DFT results

orthorhombic Ce3SbTe2 in #71 was studied in r²SCAN+rVV10, where its mass density equals 6.65 g/cm^3, its energy above the convex hull of competing phases equals -6 meV per atom, its cohesive energy equals 5.08 eV/atom and its electronic DOS g(EF) equals 0.81 per eV per atom.